hydroxylated α-cristobalite SiO2(101) (single silanols, 4.9 OH/nm²), band of the Si-O stretch of O bonded to Ir and Si (mixed with the rock of CH2 bonded to two C; 2 modes per cell) at the reacting site after the step O-H* + Ir(EtCp)(cod) → O-Ir(cod)* + EtCpH (cod = 1,5-cyclooctadiene), cell area 1.6 nm² by r2SCAN+rVV10 (remark: such values missed their lab check in r2SCAN+rVV10; the product may have lower forms) -> intensity-weighted centroid of the harmonic frequencies 1017 1/cm